- the aqueous cleavage of the Si-O bond of Si(OH)F2-OSiH3 (a cluster model of SiO2) by OH⁻, 6 further explicit waters, etchant at 1 mol/L, associative path: LC-ωPBE-D3(BJ)/SMD//B3LYP-D4 (remark: this method missed its lab check) Gibbs free energy of the product complex relative to the separated reactants at 25 °C -30.9 kJ/mol
- the aqueous cleavage of the Si-O bond of Si(OH)2F-OSi(OH)3 (a cluster model of SiO2) by water, 6 further explicit waters, in pure water, associative path: ωB97M-V/SMD//B3LYP-D4 (remark: this method missed its lab check) Gibbs free energy of the product complex relative to the separated reactants at 25 °C 15.6 kJ/mol
- aqueous SiF3-OSiH3 + F⁻ reaction (Si–O cleavage, SiO2 cluster model), with 4 extra explicit water molecules and 1 M etchant, via an associative route: ωB97M-V/C-PCM//B3LYP-D4 (remark: this method missed its lab check) Gibbs free energy of the product complex relative to the separated reactants at 25 °C -29.6 kJ/mol
- the aqueous cleavage of the Si-Si bond of Si(OH)3-Si(SiH3)(GeH3)2 (a cluster model of SiGe) by HF2⁻, 3 further explicit waters, etchant at 1 mol/L, associative path: LC-ωPBE-D3(BJ)/SMD//B3LYP-D4 (remark: this method missed its lab check) Gibbs free energy of the product complex relative to the separated reactants at 25 °C -80.1 kJ/mol
- Ge-Ge scission by NH2O⁻(aq) (Ge model cluster: Ge(OH)3-GeH3), with 3 extra explicit water molecules and 1 M etchant, via an associative route: ωB97M-V/SMD//B3LYP-D4 (remark: this method missed its lab check) Gibbs free energy of the product complex relative to the separated reactants at 25 °C -23.7 kJ/mol
- wet HF2⁻ etch of the Si-B bond of SiF3-BH3⁻ (boron-doped Si cluster), with 3 extra explicit water molecules and 1 M etchant, via an associative route: ωB97M-V/SMD//B3LYP-D4 (remark: this method missed its lab check; continuum solvation is poor at so high a charge) Gibbs free energy of the product complex relative to the separated reactants at 25 °C -93.4 kJ/mol
- aqueous cleavage of the Si-O bond of Si(OH)3-OB(OH)2 (a cluster model of borosilicate glass) by HF with HCl, 3 additional explicit water molecules, 1 M preassociated etchant, associative pathway: LC-ωPBE-D3(BJ)/SMD//B3LYP-D4 (remark: this method missed its lab check) Gibbs free energy of the product complex relative to the separated reactants at 25 °C 4.7 kJ/mol
- the aqueous cleavage of the Ge-O bond of Ge(OH)3-OSiH3 (a cluster model of SiGe's oxide) by oxalic acid, 3 further explicit waters, etchant at 1 mol/L, associative path: ωB97M-V/C-PCM//B3LYP-D4 (remark: this method missed its lab check) Gibbs free energy of the product complex relative to the separated reactants at 25 °C 22.6 kJ/mol
- HF2⁻-induced splitting of the Si–N bond of the water-solvated silicon nitride cluster Si(NH2)2(OH)-NHSiH3, with 4 extra explicit water molecules and 1 M etchant, via an associative route: ωB97M-V/C-PCM//B3LYP-D4 (remark: this method missed its lab check) Gibbs free energy of the product complex relative to the separated reactants at 25 °C -9.1 kJ/mol
- aqueous Sn-O scission with H2O2 as the etching species (no O-O cleavage, Sn(OH)2F-OSn(OH)3 cluster for SnO2), 3 extra explicit H2O, [etchant] = 1 M, incoming ligand coordinates to the metal first: PBE0-D3(BJ)/SMD//B3LYP-D4 (remark: this method missed its lab check; includes the metal's uptake of water; the metal may hold too few waters; forms with a further bridge, which can be much lower, were left out) Gibbs free energy of the product complex relative to the separated reactants at 25 °C -51.1 kJ/mol
- the aqueous cleavage of the Si-N bond of Si(NH2)2(OH)-NH2 (a cluster model of silicon nitride) by two HF, 3 further explicit waters, etchant at 1 mol/L, its parts already together, associative path: ωB97M-V/SMD//B3LYP-D4 (remark: this method missed its lab check) Gibbs free energy of the product complex relative to the separated reactants at 25 °C -122.0 kJ/mol
- the aqueous cleavage of the Si-N bond of Si(NH2)3-NH2 (a cluster model of silicon nitride) by F⁻, 1 further explicit water, etchant at 1 mol/L, associative path: DLPNO-CCSD(T)/CBS//B3LYP-D4 plus ωB97M-V/SMD solvation (remark: this method missed its lab check; with so few waters the separated reactants lie too high, so the etchant seems too reactive) Gibbs free energy of the product complex relative to the separated reactants at 25 °C -24.7 kJ/mol
- HF2⁻-induced splitting of the Zr–N bond in the oxidized zirconium nitride surface model ZrF3-NH2 under aqueous conditions, 3 extra explicit H2O, [etchant] = 1 M, incoming ligand coordinates to the metal first: ωB97M-V/SMD//B3LYP-D4 (remark: this method missed its lab check; includes the metal's uptake of water; the metal may hold too few waters) Gibbs free energy of the product complex relative to the separated reactants at 25 °C -212.8 kJ/mol
- Si–N bond rupture upon HCl attack on the silicon nitride model compound Si(NH2)3-NH2 in aqueous media, reactants plus 3 explicit H2O, preformed etchant complex conc. 1 M, direct non-adduct route: LC-ωPBE-D3(BJ)/SMD//B3LYP-D4 (remark: this method missed its lab check) Gibbs free energy of the product complex relative to the separated reactants at 25 °C -66.9 kJ/mol
- HF2⁻-induced splitting of Si(OSiH3)(OH)2-OSiH3 (SiO2 model cluster) at its Si–O bond under aqueous conditions, with 4 extra explicit water molecules and 1 M etchant, via an associative route: ωB97M-V/C-PCM//B3LYP-D4 (remark: this method missed its lab check) Gibbs free energy of the product complex relative to the separated reactants at 25 °C 15.8 kJ/mol
- reaction of H3PO4 with Zr(OH)2F–OZr(OH)3 (model compound for ZrO2) that cleaves the Zr–O linkage in aqueous solution, 3 extra explicit H2O, [etchant] = 1 M, incoming ligand coordinates to the metal first: ωB97M-V/C-PCM//B3LYP-D4 (remark: this method missed its lab check; includes the metal's uptake of water; the metal may hold too few waters; forms with a further bridge, which can be much lower, were left out) Gibbs free energy of the product complex relative to the separated reactants at 25 °C -148.7 kJ/mol
- silicon nitride Si-N scission by HF2⁻ with NH4⁺ (aqueous, cluster model Si(NH2)2(OH)-N(SiH3)2), 3 additional explicit water molecules, 1 M preassociated etchant, associative pathway: ωB97M-V/SMD//B3LYP-D4 (remark: this method missed its lab check) Gibbs free energy of the product complex relative to the separated reactants at 25 °C -58.7 kJ/mol
- the aqueous cleavage of the Zr-O bond of Zr(OSiH3)2(OH)-OSiH3 (a cluster model of a silicate of Zr) by HF, 3 further explicit waters, etchant at 1 mol/L, a path on which the metal first binds the new group: LC-ωPBE-D3(BJ)/SMD//B3LYP-D4 (remark: this method missed its lab check; includes the metal's uptake of water; the metal may hold too few waters; forms with a further bridge, which can be much lower, were left out) Gibbs free energy of the product complex relative to the separated reactants at 25 °C -40.6 kJ/mol